Computed values

Compound	System	Method	Mean bond length from Pt to the ligand's carboxyl O [Å]	Mean bond length from Pt to water [Å]	Number of hydrogen bonds donated to the outer waters	Number of hydrogen bonds accepted from the outer waters
[Pt(C2H3O2)(H2O)3]⁺ in aqueous solution	square planar, singlet, ligand bound by 1 carboxyl O; ligand, in any protonation state: acetate	B3LYP-D4/C-PCM with 12 explicit outer waters	2.029	2.044	5	3